r²SCAN+D4 run on LuGaO3 (Cm), V_Lu^0 (6-fold site), 30-atom simulation cell, with respect to the elemental phases (remark: doubtful: it includes the strain energy of another functional's geometry) finished: formation energy E_f = 11.72 eV
GGA-PBE run on SnTiSr2O6 (C2/m), V_Sr^0, supercell size: 30 atoms (remark: doubtful: the moment doesn't fit the electron count, so bands are partly filled on this k-mesh) finished: total spin moment ms of the cell = 1.497 μB, largest atomic spin magnetic moment = 0.154 μB
LDA run on NiVF (R3m) finished: density of electronic states g(E) within roughly 0.2 eV on either side of the Fermi level = 1.013 states/eV per atom, ⟨vF⟩ = 2.437 10⁵ m/s
SevenNet-0 (machine-learned potential) run on HfTaC2 (R-3m), (11-20) surface, 8.0 Å film finished: surface energy = 2.95 J/m2
r²SCAN run on ordered Zn0.25Cd0.75Te (Pm-3m) finished: E_f = -0.33 eV per atom
LDA run on ordered Al0.125In0.125Ga0.75P0.25As0.75 (Cm) finished: E_f = -0.33 eV per atom
AM05 run on Nb2CrMnP2 (Pmn21) finished: density of electronic states g(E) within roughly 0.4 eV on either side of the Fermi level = 0.759 states/eV per atom, spin polarisation of the electronic states near the Fermi level = -15.89 %, largest atomic spin magnetic moment = 1.449 μB
LDA run on GaAlN2, (11-20) film, about 8 Å thick, with Sc for the outermost Al finished: VBM depth below vacuum = 4.79 eV